Computed values

PBEsol + harmonic transition-state theory on rescaled r2SCAN geometries and vibrations gives iodine interstitial migration in tantalum(III) nitride [P-6m2] (in its stable configuration I displaces N and occupies its site, in the direction of fastest diffusion, which lies in the (001) plane) (remark: not checked against measurements; the small cell strains the interstitial, raising its energy; the small cell strains the saddle, raising its energy; one saddle of the network is mostly a move of host atoms, with an assumed prefactor; a lower path may have been missed; most of the impurity would be trapped at vacancies, so a measured diffusivity would be lower) a common logarithm of the diffusion constant in m² s⁻¹ at 100 °C of -79.5, a common logarithm of the diffusion constant in m² s⁻¹ at 400 °C of -47.1, a common logarithm of the diffusion constant in m² s⁻¹ at 800 °C of -32.1, an activation energy for diffusion from the Arrhenius slope at 400 °C of 5.39 eV and a log10 of the diffusion pre-exponential factor D_0 (m²/s) at 400 °C of -6.8.